| formula | space group | case | method | density of electronic states g(E) within roughly 0.2 eV on either side of the Fermi level [states/eV per atom] |
|---|---|---|---|---|
| NbCoGa | P-62m | on the lattice of NbCoSn | DFT (r2SCAN) | 0.790 |
| ZrW3Si2 | Fmm2 | - | DFT (PBEsol) | 0.774 |